Calculated properties

We ran r²SCAN on tetragonal Ca₂MnPd₃Sb₄ in P4̄m2, no. 115 and found that its net spin moment is 0.4 μB/atom.
When tetragonal Sr₂CoScPO₃ in P4/nmm, no. 129 is calculated with r²SCAN, the net spin moment is 0.1 μB/atom.
When monoclinic Ba₂CuMoO₆ in C2, no. 5 is calculated with r2SCAN+U, the net spin moment is 0.0 μB/atom.
When orthorhombic ScMn₄Si₂ in Cmmm, no. 65 is calculated with r²SCAN, the net spin moment is 0.0 μB/atom.
When trigonal Mo₃MnAl₂C₂ in P3m1, no. 156 is calculated with r²SCAN, the net spin moment is 0.3 μB/atom.
We ran r²SCAN on monoclinic LiBa₃RhO₆ in C2/c, no. 15 and found that its net spin moment is 0.2 μB/atom.
When orthorhombic CH₇ClCuN₂O₆ in Pnma, no. 62 is calculated with r2SCAN+rVV10, the net spin moment is 0.0 μB/atom.
When monoclinic KCoMnCl₅ in C2/c, no. 15 is calculated with r2SCAN+U+rVV10, the net spin moment is 0.0 μB/atom.